Simulation summary

## Hf3S4Te2 in P3m1, neutral Hf vacancy (site 2 of 3), 36-atom cell, from the pure elements
HSE06+D3(BJ) results
remark: doubtful: it includes the strain energy of another functional's geometry
defect formation energy: 7.91 eV

## In2LaMg6 in P4/mmm, Ga-for-In substitution (Ga_{In}), 1 in 8
r2SCAN meta-GGA results
substitution energy: -0.14 eV

## Cd3S3TeZn(010) surface in Cm, 6.2 Å film
HSE06 hybrid DFT results
ionization potential: 6.37 eV

## CaO3Sr2 in P-3m1
r2SCAN+D4 results
theoretical band gap: 3.84 eV

## Hf2Ta2SSe7 in P3m1, neutral Ta interstitial, 36-atom cell
rev-vdW-DF2 results
density of states within about 0.4 eV of the Fermi level: 0.482 states/eV per atom

## BiBrCaS2(100) surface in C2/m, 13.2 Å film
GGA-PBEsol results
ionization potential: 5.53 eV

## AgPd5 in Cmmm
EAM (force field) results
volume: 15.0 Å³ per atom

## MnFeCo4Ni4 in Pmm2
MEAM (force field) results
shear modulus (Hill average): 80.55 GPa
Young's modulus (Hill average): 212.2 GPa
highest zone-centre vibration of the computed cell: 303.7 cm⁻¹
energy of mixing from MnFe5Ni4 and MnCo5Ni4 in the Pmmm structure: 4.310 meV/atom
Poisson's ratio (Hill average): 0.317
longitudinal speed of sound in a polycrystal: 5.910 km/s